{"formula": "WZrS3Te", "sg": "P-6m2", "xc": "PBE+D3(BJ)", "density [g/cm³]": 6.746, "mean distance to the nearest neighbour [Å]": 2.584, "lattice constant a [Å]": 3.313, "lattice constant c [Å]": 25.84, "mean distance from the Zr site to its 6 nearest neighbours [Å]": 2.723}
{"formula": "PbTaCSn", "sg": "Pmm2", "xc": "DFT-PBE", "density [g/cm³]": 8.853, "mean distance to the nearest neighbour [Å]": 2.344, "lattice constant a [Å]": 3.273, "lattice constant b [Å]": 3.323, "lattice constant c [Å]": 8.949, "mean distance from the Pb site to its 4 nearest neighbours [Å]": 3.181}
{"formula": "Co3Fe", "sg": "Pm-3m", "xc": "DFT-PBE", "density [g/cm³]": 8.612, "mean distance to the nearest neighbour [Å]": 2.512, "lattice constant a [Å]": 3.553, "mean distance from the Co site to its 12 nearest neighbours [Å]": 2.512}
{"formula": "Sr2TiNbO6", "sg": "P4/mmm", "xc": "DFT (r2SCAN)", "density [g/cm³]": 5.425, "mean distance to the nearest neighbour [Å]": 2.135, "lattice constant a [Å]": 3.982, "lattice constant c [Å]": 7.954, "mean distance from the Ti site to its 6 nearest neighbours [Å]": 1.986}